{"compound": "ZrNCl", "system": "2D sheet, +2.4% in-plane biaxial strain", "method": "WC", "E_strain [meV per atom]": 14.51, "average in-plane stress (tensile positive) [N/m]": 3.862}
{"compound": "SiGe", "space_group": "C2/m", "system": "+1.5% biaxial strain in the (100) plane", "method": "Tersoff (force field)", "E_strain [meV per atom]": 5.502, "mean in-plane normal stress in the tension-positive convention [GPa]": 2.701}
{"compound": "TiMo3S4Se4", "space_group": "Pmm2", "system": "biaxial ε_∥ = +2%, (010) plane", "method": "rev-vdW-DF2", "E_strain [meV per atom]": 9.831, "mean in-plane normal stress in the tension-positive convention [GPa]": 4.106}
{"compound": "ZnSiN2", "space_group": "P3m1", "system": "biaxial ε_∥ = +1.5%, (0001) plane", "method": "MACE-MPA-0 (machine-learned potential)", "E_strain [meV per atom]": 5.382, "mean in-plane normal stress in the tension-positive convention [GPa]": 5.162}
{"compound": "Nb2CN", "space_group": "Imm2", "system": "biaxial ε_∥ = +1.5%, (010) plane", "method": "PET-MAD-S 1.6 (machine-learned potential)", "E_strain [meV per atom]": 8.705, "mean in-plane normal stress in the tension-positive convention [GPa]": 8.007}
{"compound": "Mo2S2SeTe", "space_group": "P3m1", "system": "(0001) in-plane biaxial strain of +2.4%, no out-of-plane cell relaxation", "method": "LDA", "E_strain [meV per atom]": 16.03, "mean in-plane normal stress in the tension-positive convention [GPa]": 5.244}
{"compound": "HfNb2TiO8 (hafnium niobium titanium oxide)", "space_group": "Cmm2", "system": "biaxial ε_∥ = +3%, (010) plane", "method": "MACE-MPA-0 (machine-learned potential)", "E_strain [meV per atom]": 26.15, "mean in-plane normal stress in the tension-positive convention [GPa]": 10.71}
{"compound": "In4SbAs3", "space_group": "P-43m", "system": "biaxial ε_∥ = +2%, (001) plane", "method": "GFN1-xTB (tight binding)", "E_strain [meV per atom]": 2.343, "mean in-plane normal stress in the tension-positive convention [GPa]": 0.648}